Simulation summary

With transition-state theory on CCSD(T)//PBE0-D3(BJ), we obtain for the gas-phase reaction Mg(nPr)2 → MgH(nPr) + propene (remark: not checked against measurements) a log10(k∞/s⁻¹) at 200 °C of -1.7, a log10(k∞/s⁻¹) at 300 °C of 1.0 and a log10(k∞/s⁻¹) at 400 °C of 2.8.
Calculations on the gas-phase reaction InH2(NH2) → InH + NH3 with transition-state theory on PBE0-D3(BJ) (remark: not checked against measurements) yield a log10(k∞/s⁻¹) at 200 °C of -8.9, a log10(k∞/s⁻¹) at 300 °C of -5.0 and a log10(k∞/s⁻¹) at 400 °C of -2.2.
With transition-state theory on ωB97M-V//PBE0-D3(BJ), we obtain for the gas-phase reaction GaH2(CF3) → GaH + CHF3 (remark: not checked against measurements) a log10(k∞/s⁻¹) at 200 °C of -14.8, a log10(k∞/s⁻¹) at 300 °C of -9.9 and a log10(k∞/s⁻¹) at 400 °C of -6.3.
Calculations on the gas-phase reaction Ta(NEt)Et3 → Ta(NEt)HEt2 + C2H4 with transition-state theory on CCSD(T)//ωB97M-V (remark: not checked against measurements; the saddle lies below the separated products) yield a log10(k∞/s⁻¹) at 200 °C of -1.2, a log10(k∞/s⁻¹) at 300 °C of 1.1 and a log10(k∞/s⁻¹) at 400 °C of 2.7.
With transition-state theory on r²SCAN-D4//PBE0-D3(BJ), we obtain for the gas-phase reaction ZrCl3(NiPr2) → ZrHCl3 + iPrN=CMe2 (remark: not checked against measurements; the saddle lies below the separated products) a log10(k∞/s⁻¹) at 200 °C of -5.0, a log10(k∞/s⁻¹) at 300 °C of -1.7 and a log10(k∞/s⁻¹) at 400 °C of 0.6.
Calculations on the gas-phase reaction Y(tBu)3 → YH(tBu)2 + Me2C=CH2 with transition-state theory on ωB97M-V//PBE0-D3(BJ) (remark: not checked against measurements; the saddle lies below the separated products) yield a log10(k∞/s⁻¹) at 200 °C of 6.6, a log10(k∞/s⁻¹) at 300 °C of 7.8 and a log10(k∞/s⁻¹) at 400 °C of 8.6.
Calculations on the gas-phase reaction Sn(NMe2)4 → SnH(NMe2)3 + MeN=CH2 with transition-state theory on r²SCAN-D4//PBE0-D3(BJ) (remark: not checked against measurements) yield a log10(k∞/s⁻¹) at 200 °C of -9.1, a log10(k∞/s⁻¹) at 300 °C of -5.0 and a log10(k∞/s⁻¹) at 400 °C of -2.2.
Calculations on the gas-phase reaction Ti(OMe)3(OiPr) → TiH(OMe)3 + Me2CO with transition-state theory on r²SCAN-D4//PBE0-D3(BJ) (remark: not checked against measurements; the saddle lies below the separated products) yield a log10(k∞/s⁻¹) at 200 °C of -8.1, a log10(k∞/s⁻¹) at 300 °C of -4.3 and a log10(k∞/s⁻¹) at 400 °C of -1.7.
Calculations on the gas-phase reaction SeH(OEt) → SeH(OH) + C2H4 with transition-state theory on r²SCAN-D4//PBE0-D3(BJ) (remark: not checked against measurements) yield a log10(k∞/s⁻¹) at 200 °C of -10.5, a log10(k∞/s⁻¹) at 300 °C of -6.3 and a log10(k∞/s⁻¹) at 400 °C of -3.3.
Calculations on the gas-phase reaction InH2(OEt) → InH + EtOH with transition-state theory on CCSD(T)//PBE0-D3(BJ) (remark: not checked against measurements) yield a log10(k∞/s⁻¹) at 200 °C of -6.6, a log10(k∞/s⁻¹) at 300 °C of -3.1 and a log10(k∞/s⁻¹) at 400 °C of -0.7.
With transition-state theory on PBE0-D3(BJ), we obtain for the gas-phase reaction Zr(vinyl)Cl3 → ZrHCl3 + C2H2 (remark: not checked against measurements; the saddle lies below the separated products) a log10(k∞/s⁻¹) at 200 °C of -7.1, a log10(k∞/s⁻¹) at 300 °C of -3.6 and a log10(k∞/s⁻¹) at 400 °C of -1.0.
With transition-state theory on r²SCAN-D4//PBE0-D3(BJ), we obtain for the gas-phase reaction SiH3(NMe2) → SiH4 + MeN=CH2 (remark: not checked against measurements) a log10(k∞/s⁻¹) at 200 °C of -20.9, a log10(k∞/s⁻¹) at 300 °C of -14.9 and a log10(k∞/s⁻¹) at 400 °C of -10.7.
With transition-state theory on ωB97M-V//PBE0-D3(BJ), we obtain for the gas-phase reaction NbO(OtBu)3 → NbO(OH)(OtBu)2 + Me2C=CH2 (remark: not checked against measurements) a log10(k∞/s⁻¹) at 200 °C of -9.8, a log10(k∞/s⁻¹) at 300 °C of -5.5 and a log10(k∞/s⁻¹) at 400 °C of -2.4.
Calculations on the gas-phase reaction Ta(nBu)Cl4 → TaHCl4 + C4H8 (C4H8: 1-butene) with transition-state theory on r²SCAN-D4//PBE0-D3(BJ) (remark: not checked against measurements; the saddle lies below the separated products) yield a log10(k∞/s⁻¹) at 200 °C of 2.6, a log10(k∞/s⁻¹) at 300 °C of 4.5 and a log10(k∞/s⁻¹) at 400 °C of 5.8.
With transition-state theory on r²SCAN-D4//PBE0-D3(BJ), we obtain for the gas-phase reaction Si(NEt2)4 → Si(NHEt)(NEt2)3 + C2H4 (remark: not checked against measurements) a log10(k∞/s⁻¹) at 200 °C of -17.4, a log10(k∞/s⁻¹) at 300 °C of -12.0 and a log10(k∞/s⁻¹) at 400 °C of -8.1.
Calculations on the gas-phase reaction Ti(NEt2)4 → Ti(NHEt)(NEt2)3 + C2H4 with transition-state theory on PBE0-D3(BJ) (remark: not checked against measurements) yield a log10(k∞/s⁻¹) at 200 °C of -15.5, a log10(k∞/s⁻¹) at 300 °C of -10.5 and a log10(k∞/s⁻¹) at 400 °C of -6.9.